Calculated properties

CCSD(T)//ωB97X-D3(BJ) run on gas-phase dissociative ionization e⁻ + ZnMe(GeH3) → ZnMe + GeH3⁺ + 2 e⁻ (remark: not checked against measurements) finished: minimum energy thermochemically required for the reaction at 0 K = 10.95 eV
B2GP-PLYP-D3(BJ)//ωB97X-D3(BJ) run on dipolar dissociation (DD) channel e⁻ + GeHF → H⁻ + [GeF]⁺ + e⁻ (gas phase) (remark: not checked against measurements) finished: minimum energy thermochemically required for the reaction at 0 K = 9.71 eV